Cu in Fm-3m, ordered alloy with Rh on 1 of 16 Cu sites, neutral Cu15Rh cell of symmetry Im-3m; RPBE; mean lattice constant a (of the host's cell): 3.687 Å